Calculated properties

When Li7Rh6In3 [R-3m] (species: Li) is calculated with DFT-r2SCAN, the first-step lithium uptake by weight of starting material is 1.4 %.